Crystal; Space group; measured; Functional; Remark; Theoretical band-gap energy [eV]
holmium platinum germanide HoPt7Ge2; I4/mmm; -; r2SCAN; 4f levels left out; 0.00
hafnium molybdenum nitride Hf5MoN6; C2/m; -; r2SCAN; -; 0.00
coesite (silica); -; SiO2 (quartz, P3121): band gap = 9.0 eV (approximate); HSE06; -; 7.71
AgAuSiSe3; Cc; -; HSE06; -; 2.16
silver lead oxide Ag5Pb2O6; P-31m; band gap = 0 eV (a metal, no gap); r2SCAN; -; 0.00
monoclinic CaGe2O5; -; -; HSE06; -; 4.73
Cs2Sr2SbAsO6; P21; -; G0W0 with spin-orbit coupling; -; 5.80
KNaCaHgBiP; Pmc21; -; r²SCAN+rVV10; -; 0.00
CuMgCdInTe4; I-4; -; HSE06 with spin-orbit coupling; -; 1.34
KMnHTe; P3m1; -; HSE06; -; 2.90
titanium pyrophosphate; Pc; -; r²SCAN+rVV10; -; 3.90
Sr2Pb2CePrCu3O10; Cm; -; r²SCAN+U; 4f levels left out; 0.56
barium copper oxide BaCu2O4; Cmmm; -; HSE06; -; 2.67
SrPbTiSnS6; P21/m; -; HSE06; -; 1.33
Na2SbAsSe4; C2; -; DD-r²SCANH with spin-orbit coupling; -; 1.02
YTa3O6; P63/mcm; -; HSE06; -; 2.24
aluminum hafnium oxide Al2HfO5; Cmcm; -; HSE06; -; 6.82
MgHf(BO3)2; R-3; -; HSE06; -; 6.80
KHf2Zr6As4Te8; P-3m1; -; r2SCAN; -; 0.00
Na4SnP6O18; P1; -; HSE06; -; 5.62
TeO2; Ima2; TeO2 (α, P41212): optical gap = 3.75 eV; HSE06; -; 4.02
rubidium palladium arsenide Rb2PdAs2; Cmcm; -; HSE06 with spin-orbit coupling; -; 1.58
KBe4AlAsP3; Imm2; -; HSE06; -; 1.01
RhIrSe3; P21/c; -; HSE06; -; 0.72